Calculated properties

With GAM, we obtain for Cd₂HgZnTe₄ [P-4m2, No. 115] a volume per atom of 36.9 Å³/atom. With r2SCAN meta-GGA, we obtain for Al3InAsSb3 [Cm] a volume per atom of 29.0 Å³/atom. With HSE06+D3(BJ), we obtain for SnTe2 [R-3m] a volume per atom of 29.4 Å³/atom. With r2SCAN meta-GGA, we obtain for Co₃AgC [Pm-3m, No. 221] (remark: doubtful) a volume per atom of 11.3 Å³/atom.